DFT results

Crystal & System & Theory & Distance between the fluorine solute and its closest rhodium neighbor [angstrom] & Bader partial charge of the F impurity atom [e] & V_Voronoi of the F solute [Å^3] \\
\hline
fluorine at the Σ3 (111)[1-10] symmetric tilt grain boundary in fcc rhodium & lowest-energy site, one solute atom per 0.75 nm² & r²SCAN & 2.31 & -0.69 & 13.7 \\